Simulation summary

With PBEsol on rescaled r2SCAN geometries, we obtain for cleavage along a (100) plane decorated with He interstitials in Cu (copper) in Fm-3m (He areal density 3.92 nm⁻², i.e. 1 per 4 in-plane primitive cells, uncharged cell, interlayer spacing 1.79 Å at the cut) (remark: not checked against measurements) a change in unrelaxed cleavage energy per He atom with respect to the pristine crystal of -2.38 eV, an ideal cleavage strength (rigid separation, estimated at the opening where the r2SCAN stress peaks) of 14.1 GPa and a relative change in cohesive strength vs. the pure crystal (estimated at the r2SCAN peak-stress separation) of -43.3 %.